First-principles data

At the r2SCAN meta-GGA level, a Zr4CuP(111) slab (space group P4/mcc) shows a surface energy σ of 1.83 J/m².